First-principles data

compound	space group	case	theory	maximum first-shell bond length around oxygen [angstrom]	relative change in the (001) interplanar spacing [%]
monoclinic ordered ZnZr0.5Ti0.5O3	C2/m	biaxial ε_∥ = +2%, (001) plane	PBE	2.226	-1.675